Formula; Theory; Result
boron dopant occupying void site 1, next to 2 Co, in the amorphous Co0.50Si0.50 layer of a contact to silicon (sample 4); a tunnelling model on r2SCAN (VASP, relaxed); common logarithm of the specific contact resistance ρc in Ω·cm² -9.18
oxygen adsorbed on Rh(111) strained by +2%; RPA (VASP, free layers: 2, layers: 4); ΔE_ads(O, θ = 1/4 ML) -2.06 eV
(10-12) grain boundary of ruthenium; LDA (Quantum ESPRESSO, on a learned potential's structure, mesh ang: 45); specific grain-boundary energy 1.09 J/m^2
oxygen on a monolayer of Re on Re on V(110); PET-MAD (a learned potential); "ΔE_ads(O, θ = 1/4 ML) -4.17 eV; ΔE_ads(O, 1/4 → 1/2 ML) -4.09 eV; differential O chemisorption energy (1/2 → 1 ML) -3.41 eV; wavenumber of the perpendicular mode of adsorbed O at 1/4 ML 550 cm-1"
Ge jump along Si(1+)-Si(1+)-O at the SiO2/Si(111) interface (model A, entry 16: Si-Si distance 2.30 Å, Si-O-Si angle 135°); PET-MAD (a learned potential); "formation energy with the atom's chemical potential taken in crystalline Si 3.60 eV; migration energy 0.346 eV"
Sn for Ge in plane 3 (site 4, with 4 Si as neighbours) at a contact of amorphous Ni0.50(Si,Ge)0.50 on Si0.5Ge0.5, sample 2; PET-MAD (a learned potential, unrelaxed); segregation energy ΔE_seg vs. bulk -0.168 eV
substitutional S at the Ge site with 5 Ti and 1 Ge neighbours (site 15) on the amorphous side of the a-Ti0.50(Si,Ge)0.50/Si0.5Ge0.5 interface (wide sample 7); r2SCAN (VASP, relaxed, force limit: 0.01); "segregation energy ΔE_seg vs. bulk -3.16 eV; shift in the Schottky barrier for electrons -0.0214 eV; ΔV (doped − undoped) 1.42 Å3"
oxygen on a monolayer of Pd on Ru(0001) at +1.2% strain; PET-MAD (a learned potential); "ΔE_ads(O, θ = 1/4 ML) -1.82 eV; ΔE_ads(O, 1/4 → 1/2 ML) -1.15 eV; differential O chemisorption energy (1/2 → 1 ML) 0.0829 eV; wavenumber of the perpendicular mode of adsorbed O at 1/4 ML 454 cm-1"
single B atom moving along the O–Si⁴⁺–O linkage around site 31 (θ(Si–O–Si) = 157°, 141°) at the model B Si(001)–SiO2 interface; PET-MAD (a learned potential); "reaction energy of the hop -0.106 eV; migration energy 0.954 eV"
Σ27(115) grain boundary in Cu with S for its tight atom, in a 2-fold cell; DFT (r2SCAN); "average segregation energy per defect -0.362 eV; excess free volume 0.580 angstrom"
substitutional Sb on Si site 1 (1 Ti and 4 Si neighbors) in the film of the amorphous Ti0.50Si0.50/Si contact (sample 21); PET-MAD (a learned potential, unrelaxed); segregation energy ΔE_seg vs. bulk -0.151 eV
Si hopping along Si⁰-Si³⁺-O at a Si(110)/SiO2 interface, model A (entry 8: Si-Si 2.34 Å, Si-O-Si 134°); hybrid DFT (HSE06); "formation energy with the atom's chemical potential taken in crystalline Si 4.12 eV; reaction energy of the hop -0.680 eV; migration energy 0.918 eV"
the reaction of HF with H2Si in an H-capped Si4O4 ring; OrbMol (a learned potential, on PBE0 structures); "reaction barrier height ΔE‡ 0.703 eV; energy of reaction (ΔrE) -0.405 eV"
As for Si in plane 1 (site 1, with 3 Ge and 1 Si as neighbours) at a contact of amorphous Ti0.50(Si,Ge)0.50 on Si0.5Ge0.5, sample 15; r2SCAN (our DFT code, on VASP's structure); "segregation energy ΔE_seg vs. bulk -0.864 eV; shift in the Schottky barrier for electrons -0.407 eV"
Σ5(210) grain boundary in copper with one carbon atom in interstitial position 1 and another replacing the host atom at the large-volume site; PET-MAD (a learned potential); "average segregation energy per defect -1.05 eV; excess free volume 1.20 angstrom"
O2 on Co(0001), bare; r2SCAN (VASP); "dissociation barrier of O2 0.00 eV; adsorption energy of dissociatively adsorbed O2 -5.24 eV; electron work function prior to the arrival of O2 5.04 eV"
Ru (10-15) GB co-doped with C (interstitial positions 1 and 2) and O (small-volume substitutional position); PET-MAD (a learned potential); "average segregation energy per defect -1.17 eV; specific grain-boundary energy -0.0147 J/m^2; excess free volume 0.690 angstrom"
Σ3 twist (110) grain boundary in Mo with S for its roomy atom and S for its tight atom, in a 2-fold cell; LDA (CP2K, unrelaxed, basis: double-ζ polarised); area-specific resistance 1.089 fΩ m²
indium impurity occupying silicon site 8 in plane 4, surrounded by 4 Si, at an amorphous Ti0.50Si0.50 contact on silicon (wide sample 9); HSE06 + spin-orbit coupling; "segregation energy ΔE_seg vs. bulk -0.841 eV; shift in the Schottky barrier for electrons 0.408 eV"
oxygen on Mo_ML/Re(0001); the mean of r2SCAN and BEEF-vdW; "ΔE_ads(O, θ = 1/4 ML) -4.36 eV; ΔE_ads(O, 1/4 → 1/2 ML) -4.22 eV; differential O chemisorption energy (1/2 → 1 ML) -3.42 eV; work function shift at 1/4 ML coverage 0.0027 eV; wavenumber of the perpendicular mode of adsorbed O at 1/4 ML 516 cm-1; ΔE for exchanging the top two layers in the presence of oxygen 0.48 eV atom⁻¹"
oxygen diffusion hop along Si⁰–Si¹⁺–O in SiO2/Si(111) interface model E (entry 21, d(Si–Si) = 2.38 Å, ∠Si–O–Si = 127°) at strain ε = -1.5% and charge q = +1; PET-MAD (a learned potential); "reaction energy of the hop 5.27 eV; migration energy 5.27 eV"
Σ3(112) grain boundary in molybdenum with carbon segregated to interstitial site 2, in a 3-fold cell; DFT (r2SCAN); "average segregation energy per defect -1.58 eV; specific grain-boundary energy -0.0128 J/m^2; excess free volume 0.233 angstrom"
Σ = 9 (221) grain boundary in Ir with solute Si in interstitial void 1; LDA (SIESTA, on a learned potential's structure, basis: double-ζ polarised, mesh ang: 28, transmission mesh ang: 130); area-specific resistance 0.6581 fΩ m²
nitrogen diffusing via Si⁰–Si²⁺–CH2 (CH2 substituted for oxygen) at the SiO2/Si(110) interface strained by +4.4% (model A, entry 70: Si–Si bond length 2.40 Å, Si–O–Si bond angle 157°); PET-MAD (a learned potential); "reaction energy of the hop 0.432 eV; migration energy 1.66 eV"
O/Pt(1 ML)/Ru/Os(0001) (ε = +4.5%); PET-MAD (a learned potential); "ΔE_ads(O, θ = 1/4 ML) -1.96 eV; ΔE_ads(O, 1/4 → 1/2 ML) -1.46 eV; differential O chemisorption energy (1/2 → 1 ML) -0.423 eV; wavenumber of the perpendicular mode of adsorbed O at 1/4 ML 376 cm-1"
O–Si(IV)–O jump of hydrogen around site 40 in model A of amorphous SiO2 (net charge +1, ∠Si–O–Si = 128° and 128°); PET-MAD (a learned potential); "E_f (relative to the atom in c-Si and the same-charge host) -0.83 eV; reaction energy of the hop 0.564 eV"
a (21-30) grain boundary in Ru with C for its roomy atom; LDA (SIESTA, unrelaxed, minimal basis); area-specific resistance 0.5326 fΩ m²
sample 11 of the Si0.5Ge0.5/amorphous Ti0.50(Si,Ge)0.50 junction with P in place of Si at film site 1 (neighboring atoms: 2 Ge and 2 Si); DFT (r2SCAN); "ΔV (doped − undoped) -1.15 Å3; residual energy E_res after removing the dopant 0.0017 eV; magnitude of the residual volume change after removing the dopant 0.13 Å3"
Σ5(210) grain boundary in Rh with S at interstitial site 1 and substitutional Si at the tight site; LDA (CP2K, on a learned potential's structure); area-specific resistance 1.245 fΩ m²
beryllium diffusion via O-Si⁴⁺-O around site 80 in amorphous SiO2 model A (Si-O-Si bond angles of 138° and 171°); r2SCAN (CP2K, on a learned potential's structure, mesh: 2); "formation energy with the atom's chemical potential taken in crystalline Si 0.192 eV; reaction energy of the hop -0.120 eV"
sodium diffusion via Si⁰–Si²⁺–O in Si(001)/SiO2 interface model A (entry 10, d(Si–Si) = 2.37 Å, ∠Si–O–Si = 138°); hybrid DFT (HSE06); "formation energy with the atom's chemical potential taken in crystalline Si -0.777 eV; reaction energy of the hop -1.98 eV; migration energy 0.33 eV"
Cu Σ11(332) GB with a loose-site vacancy; PET-MAD (a learned potential); "average segregation energy per defect -0.0600 eV; specific grain-boundary energy 1.37 J/m^2; excess free volume 0.594 angstrom"